First-principles data

## Sn2Au3Ge2 in C2/m
PBEsol results
lattice constant a: 11.69 Å
lattice constant b: 4.043 Å
lattice constant c: 7.116 Å
density: 10.96 g/cm³
mean distance to the nearest neighbour: 2.634 Å
β of the conventional cell: 118.7 °

## Al5Ni4Ru in C2/m
SevenNet-l3i5 (machine-learned potential) results
lowest optical phonon at the zone centre (negative if imaginary): 118.1 cm⁻¹

## (11-20)-oriented PtCoIr2 surface in R3m, 4.0 Å thick film
HISS results
net magnetic moment: 0.62 μB per atom

## PdPtCo3 in R3m
r2SCAN results
lattice constant a: 2.647 Å
lattice constant c: 31.63 Å

## VTi5N3 in Cmmm
r2SCAN+D3(BJ) results
density of states within about 0.4 eV of the Fermi level: 0.503 states/eV per atom

## Al4Ga2Ba in Cmmm
r2SCAN results
formation energy: -0.26 eV per atom

## Hf2Ge in I4/mcm, Ba substituting for Hf, 1 in 16
SOGGA11 results
remark: doubtful: it includes the strain energy of another functional's geometry
substitution energy: 3.39 eV

## SrMg2InGe in I4mm, (100) surface, 6.8 Å film
HSE06 results
calculated band gap: 0.00 eV